Simulation summary

In3Al2GaN5As [Cm] was studied in BLYP (remark: doubtful: it includes the strain energy of another functional's geometry), where its mixing enthalpy with respect to Cm In₃Ga₃N₅As and Cm In₃Al₃N₅As equals -9.793 meV/atom.